DFT results

formula; symmetry; case; theory; result
Hf4ZrSe10; P-3m1; +2.4% biaxial strain in the (0001) plane; HSE06@PBE; computed band gap 1.07 eV
Cd2SnSe2Te; I4/mmm; -; DFT (LDA); atomic volume 24.6 Å^3/atom